Calculated properties

With r²SCAN+rVV10, we obtain for LuAg3Br6 (No. 150) a density ρ of 6.00 g cm⁻³, an E_hull (compound itself excluded from the hull) of 26 meV per atom and an energy of cohesion of 3.36 eV atom⁻¹.

Calculations on Cu2Ga2O5 (No. 123) with DFT (r2SCAN) yield a density ρ of 4.88 g cm⁻³, an E_hull (compound itself excluded from the hull) of 198 meV per atom and an energy of cohesion of 4.38 eV atom⁻¹.

Calculations on CrMoF7 (No. 2) with r²SCAN+U+rVV10 yield a density ρ of 4.16 g cm⁻³ and an E_hull (compound itself excluded from the hull) of 7 meV per atom.

Calculations on Co3Rh5 (No. 194) with DFT (r2SCAN) yield a density ρ of 11.12 g cm⁻³, an E_hull (compound itself excluded from the hull) of 39 meV per atom, an energy of cohesion of 5.15 eV atom⁻¹ and a density of states at the Fermi level of 0.83 per eV per atom.

With DFT (r2SCAN), we obtain for Cu3InO6 (No. 12) a density ρ of 5.48 g cm⁻³, an E_hull (compound itself excluded from the hull) of 141 meV per atom and an energy of cohesion of 3.90 eV atom⁻¹.

Calculations on TaNb2Te5 (No. 12) with r²SCAN+rVV10 yield a density ρ of 7.74 g cm⁻³, an E_hull (compound itself excluded from the hull) of 23 meV per atom, an energy of cohesion of 4.79 eV atom⁻¹ and a density of states at the Fermi level of 0.48 per eV per atom.

With DFT (r2SCAN), we obtain for Fe5CoP3 (No. 38) a density ρ of 7.31 g cm⁻³, an E_hull (compound itself excluded from the hull) of 13 meV per atom, an energy of cohesion of 4.59 eV atom⁻¹ and a density of states at the Fermi level of 0.34 per eV per atom.

Calculations on Pd2O(SO4) (No. 2) with r²SCAN+rVV10 yield a density ρ of 4.77 g cm⁻³, an E_hull (compound itself excluded from the hull) of 69 meV per atom and an energy of cohesion of 4.18 eV atom⁻¹.

With DFT (r2SCAN), we obtain for BiNbO4 (Cc) a density ρ of 5.10 g cm⁻³, an E_hull (compound itself excluded from the hull) of 119 meV per atom and an energy of cohesion of 5.53 eV atom⁻¹. Measurements on BiNbO4 (phase not stated) find a density of 7.297 g/cm³ (from XRD lattice parameters).

Calculations on BiSc3Te6 (No. 123) with r²SCAN+rVV10 yield a density ρ of 6.28 g cm⁻³, an E_hull (compound itself excluded from the hull) of 274 meV per atom, an energy of cohesion of 3.90 eV atom⁻¹ and a density of states at the Fermi level of 0.17 per eV per atom.

Calculations on Ir2WTe6 (No. 2) with r²SCAN+rVV10 yield a density ρ of 9.42 g cm⁻³, an E_hull (compound itself excluded from the hull) of 35 meV per atom, an energy of cohesion of 4.52 eV atom⁻¹ and a density of states at the Fermi level of 0.12 per eV per atom.

With DFT (r2SCAN), we obtain for HoFe2Ge2 (No. 139) a density ρ of 8.50 g cm⁻³, an E_hull (compound itself excluded from the hull) of -32 meV per atom and a density of states at the Fermi level of 0.31 per eV per atom.